First-principles data

At the scalar-relativistic r²SCAN level, an isolated neutral He–Xe atom pair (lowest-energy state found, zero impact parameter, as a function of c.m. collision energy) (remark: this method missed its lab check on noble gases' repulsion below 80 eV) shows a distance of closest approach at 1000 eV of 0.2927 angstrom and a distance of closest approach at 3000 eV of 0.1684 angstrom.
According to PBEsol, the polar Pca2₁ phase of ZrO$_2$ with 6.25 cat.% Si ((111) film, -1% biaxial strain, one Zr$_{30}$Si$_2$O$_{64}$ SQS) (remark: not checked against measurements) has an average low-frequency dielectric constant at constant strain of 28.5, a clamped out-of-plane dielectric constant of the film (static) of 30.0, a mean electronic dielectric constant of 5.37, a low-frequency dielectric constant along [100], the long axis, at constant strain of 20.4, an ε$_b$ at fixed strain (static) of 30.3 and a static dielectric tensor component ε$_{33}$ at fixed strain, with 3 along the polar axis c of 34.8.
At the LAK level, Ba$_5$Pb$_3$ (I4/mcm) (geometry optimized at the r²SCAN level) (remark: the structure isn't fully relaxed) shows a Sharvin conductance per unit area through the (001) plane of 0.0330 ×10¹⁵ S/m², a Sharvin conductance per unit area through the (100) plane of 0.0724 ×10¹⁵ S/m², a Sharvin conductance per unit area through the (110) plane of 0.0742 ×10¹⁵ S/m², a Sharvin conductance per unit area through the (101) plane of 0.0680 ×10¹⁵ S/m² and a Sharvin conductance per unit area through the (111) plane of 0.0714 ×10¹⁵ S/m².
According to r²SCAN ΔSCF on r²SCAN+rVV10 geometries, an O atom (bonded to C and Hf; one of 3 alike) of intact adsorbed Hf(OMe)4 on non-crystalline SiO$_2$ carrying 4.1 Si-CH$_3$ terminations per nm² of surface (adsorbate coverage of 0.69 per nm²) (remark: not checked against measurements; one small patch, and a learned potential made the glass) has an O 1s binding energy shift relative to O bonded to C and Hf in gas-phase Hf(OMe)4 of -0.40 eV, an initial-state part of the O 1s shift (relative to O bonded to C and Hf in gaseous Hf(OMe)4) of 0.48 eV and a final-state (screening) part of the O 1s shift (relative to O bonded to C and Hf in gaseous Hf(OMe)4) of -0.88 eV.
At the transition-state theory on HSE06-D3(BJ)//r²SCAN+rVV10 level, the reaction O-H* + MoCl5 → O-MoCl4* + HCl on hydroxylated ZrO$_2$($\bar{1}$11) in the monoclinic phase, with 4.5 bridging OH/nm² (1.33 nm² surface unit cell, gas-phase pressure of 10 Pa) (remark: r2SCAN+rVV10 missed its lab check on sticking probabilities; a lower path may exist; with estimated vibrations) shows a log10 of the reverse rate constant in s⁻¹ at 250 °C of 0.2 and a log10 of the fraction of impinging molecules that react at 250 °C of 0.0.
At the LC-ωPBE-D3(BJ)/SMD//B3LYP-D4 level, the aqueous-phase reaction between H$_2$O$_2$ and SiH(OH)(GeH$_3$)$_2$ forming H$_2$O and Si(OH)$_2$(GeH$_3$)$_2$ (1 M in pure H2O, no dissociation, no explicit solvent waters) (remark: checked against only a few measurements) shows a Gibbs free energy change for the reaction at 25 °C of -433.8 kJ mol⁻¹.
At the HSE06 (relaxed in HSE06) level, substitutional Cl at the O site in a-InGaZnO with In:Ga:Zn = 1:1:4 (at the oxygen site with four zinc nearest neighbours at 1.94, 1.99, 2.01 and 2.02 Å prior to defect formation) (remark: a learned potential made the glass; not checked against measurements; one site in one model; may include the glass's own relaxation) shows a transition level (+/-) below E$_c$ of -0.83 eV.
According to ωB97M-V/C-PCM//B3LYP-D4, the aqueous cleavage of the Si-H bond of Si(OSiH3)(SiH3)(OH)-H (a cluster model of silicon with oxygen) by HF (3 extra explicit H2O, [etchant] = 1 M, associative pathway) (remark: this method missed its lab check; the change with temperature is unreliable) has a log10 of the reaction rate per bond in 1/s from the Eyring equation at 80 °C with 1 M etchant of 0.1.